First-principles data

SrPdCuGe2 [I-4m2], (100) surface, 8.6 Å film; r2SCAN+SOC (remark: doubtful: it includes the strain energy of another functional's geometry); E_surf 1.04 J/m²
Pd5Ni [R32], (10-10) surface, 8.1 Å film; GAM (remark: doubtful: it includes the strain energy of another functional's geometry); E_surf 1.38 J/m²
Sr2BeP2 (strontium beryllium phosphide) [Cmc2_1, No. 36], (100) surface plane, 3.9 Å thick film; PET-OMAD-S (machine-learned potential); E_surf 0.70 J/m²
intermetallic NiSn6Bi [C2/m, No. 12], (110) surface plane, 10.3 Å thick film; GGA-PBEsol; E_surf 0.59 J/m²